Calculated properties

According to PET-OMAD-S (machine-learned potential), the (1 1 0) surface plane of tin telluride (SnTe₃) (space group P4/nmm) (9.3-Å-thick slab) has a γ_surf of 0.2 J/m².
According to BEEF-vdW, the (100) surface of Ta4MoC4 (space group I4/m) (13.8 Å film) (remark: doubtful: it includes the strain energy of another functional's geometry) has a γ_surf of 2.7 J/m².